DFT results

We ran hybrid DFT (HSE06) on HfW2MoSi7As (Cmmm) (far pair) and found that its DOS near EF (about ±0.4 eV) is 0.219 states/eV per atom. We ran GAM on CaCu3Si4O12 (Im-3) and found that its heat of formation is -1.61 eV/atom. When the (10-11) surface of Ta2Mo5 (R-3m) (11.4 Å film) is calculated with PET-OMat-S (machine-learned potential), the surface formation energy is 3.17 J m-2. We ran r²SCAN+SOC on the Ga1 Ru3 Sc4(10-10) surface (R-3m, no. 166) (5.2 Å thick) and found that its DOS near EF (about ±0.2 eV) is 0.574 states/eV per atom. When a neutral vacancy on the phosphorus sublattice (next to 3 Ga and 1 In) in Ga2 In1 P2 Sb1 (Cm, no. 8) (36-atom supercell, referenced to the pure elements) is calculated with r²SCAN+D3(BJ) (remark: doubtful), the defect formation enthalpy ΔHf is 3.00 eV. When a neutral lanthanum-on-indium antisite in In1 La1 Mg1 Zn2 (I-4m2, no. 119) (25-atom supercell, referenced to the pure elements) is calculated with rMS-RPBEl (remark: doubtful: it includes the strain energy of another functional's geometry), the defect formation enthalpy ΔHf is 1.91 eV. When a neutral vacancy on the sulfur sublattice in Cs1 S2 Sc1 (R-3m, no. 166) (28-atom supercell, referenced to the pure elements) is calculated with hybrid DFT (HSE06) (remark: doubtful: it includes the strain energy of another functional's geometry), the defect formation enthalpy ΔHf is 4.70 eV. We ran TASK on a neutral magnesium-on-ruthenium antisite in Mg1 Ru2 Ta1 (Fm-3m, no. 225) (supercell of 32 atoms) and found that its DOS near EF (about ±0.4 eV) is 0.523 states/eV per atom. When the Ru5 Si4 Ti1(1 1 0) surface (P4/mmm, no. 123) (6.2 Å thick) is calculated with hybrid DFT (HSE06), the calculated bandgap energy is 0.00 eV. When MnCo3Al2 (P4/mmm) is calculated with DFT (r2SCAN), the average volume per atom is 11.5 Å³/atom. We ran DFT (r2SCAN) on a hafnium substitutional on titanium in Mo3 Si3 Ti2 (C2/c, no. 15) (1 out of 8) and found that its DOS near EF (about ±0.4 eV) is 0.580 states/eV per atom. When Ge1 Si2 Ti2 V1 (Cmmm, no. 65) is calculated with r²SCAN+rVV10, the heat of formation is -0.45 eV/atom. When a neutral interstitial nitrogen atom in tricopper germanide (P63/mmc, no. 194) (supercell of 24 atoms) is calculated with optPBE-vdW, the DOS near EF (about ±0.4 eV) is 0.304 states/eV per atom. We ran hybrid DFT (HSE06) on the ordered In0.25Ga0.75As0.25Sb0.75(11-20) surface (R3m, no. 160) (10.8 Å thick) and found that its calculated direct band gap is 1.058 eV. We ran SCAN on La1 Rh1 Si3 (I4mm, no. 107) and found that its DOS near EF (about ±0.4 eV) is 0.312 states/eV per atom. When Ba1 Hf2 Pb1 S8 Sr2 (Amm2, no. 38) is calculated with hybrid DFT (HSE06), the average volume per atom is 26.3 Å³/atom. When Si substituting for Al in Sc2GaAlN4 (Cm) (1 in 4) is calculated with hybrid DFT (HSE06), the calculated widest DOS gap near the Fermi level EF is 2.248 eV, the total spin moment per cell is 1 μ_B and the maximum spin magnetic moment on a single atom is 0.138 μ_B. When a bromine substitutional on tellurium (next to 3 Sb) in Bi2 Ge1 Sb2 Te7 (P-3m1, no. 164) (1 out of 21) is calculated with rev-vdW-DF2, the lattice parameter a is 4.384 Å, the c-axis lattice parameter is 23.39 Å, the doped-site bond distance d_avg, averaged over the 3 nearest neighbours is 3.115 Å and the ΔV_atom/V_atom is 0.396 %. When Cr6 Pt1 Rh5 (Immm, no. 71) is calculated with PET-OMat-S (machine-learned potential), the average volume per atom is 13.2 Å³/atom. We ran PET-OMat-S (machine-learned potential) on the Al12 Si1(0 0 1) surface (Im-3, no. 204) (7.6 Å thick) and found that its surface formation energy is 0.84 J m-2. When Ag2 Al2 Sr1 (P4/nmm, no. 129) is calculated with hybrid DFT (HSE06), the calculated bandgap energy is 0.00 eV. We ran HSE12 on a (100)-oriented film of Rh5 V4 (slab thickness ca. 8 Å, Miller indices {110} in the underlying cubic lattice, Ru substitution at the outermost Rh positions) and found that its calculated bandgap energy is 0.00 eV. We ran DFT (r2SCAN) on Ag3 Cu1 Hf2 P4 (Cm, no. 8) and found that its DOS near EF (about ±0.4 eV) is 0.117 states/eV per atom. We ran EV93 on Ge5 Sn1 (P21/m, no. 11) and found that its DOS near EF (about ±0.4 eV) is 0.042 states/eV per atom. When a neutral Nb vacancy (site 5 of 6) in Nb3Se5 (P1) (48-atom cell, Nb-rich) is calculated with rev-vdW-DF2 (remark: doubtful: it includes the strain energy of another functional's geometry), the defect formation enthalpy ΔHf is 3.65 eV. We ran DFT (r2SCAN) on a (101)-oriented film of moly disilicide (thickness ≈ 12 Å) and found that its work function Φ is 5.07 eV. We ran DFT (PBEsol) on a neutral manganese-on-tellurium antisite (next to 2 Mn and 1 Ti) in a sheet of Mn1 Te6 Ti2 (supercell of 27 atoms) and found that its vertical distance between the top and bottom atoms is 3.637 Å, its mean radial shift ⟨Δr⟩ of the defect's first neighbours (negative if inward) is 0.284 Å and its largest displacement magnitude among host-lattice atoms is 0.371 Å. When the Fe2 La1 Si1(11-20) surface (R-3m, no. 166) (4.0 Å thick) is calculated with DFT (r2SCAN), the work function Φ is 3.58 eV. We ran DFT-LDA on the In2 Pd4 Ti3(10-10) surface (P-3m1, no. 164) (7.7 Å thick) and found that its DOS near EF (about ±0.2 eV) is 0.961 states/eV per atom, its spin polarisation in the vicinity of the Fermi level is 2.40 % and its maximum spin magnetic moment on a single atom is 0.472 μ_B. When a neutral cobalt-on-iridium antisite (next to 8 Co and 4 Ir) in Co5 Ir3 (I4/mmm, no. 139) (supercell of 32 atoms) is calculated with DFT (PBEsol), the DOS near EF (about ±0.4 eV) is 1.418 states/eV per atom, the spin polarisation in the vicinity of the Fermi level is -12.91 %, the total spin moment per cell is 29.41 μ_B and the maximum spin magnetic moment on a single atom is 1.643 μ_B. When a sheet of Hf2Ta2S4TeSe3 is calculated with DFT (r2SCAN), the DOS near EF (about ±0.4 eV) is 0.366 states/eV per atom and the mixing energy relative to isostructural HfTaS2Se2 and HfTaS2Te2 sheets is 0.995 meV/atom. When a cesium substitutional on rubidium in F5 Ni1 Rb2 (P4/mmm, no. 123) (1 out of 8) is calculated with r²SCAN+rVV10, the total spin moment per cell is 4 μ_B and the maximum spin magnetic moment on a single atom is 0.911 μ_B.